DFT results

Cu3Mg4Fe3Sb2O15 [P-62m, #189] | r²SCAN+U | G 54 GPa | Young's modulus (Y) 146 GPa
Zn3Fe2Al4Te12 [P1] | r²SCAN+rVV10 | G 19 GPa | Young's modulus (Y) 49 GPa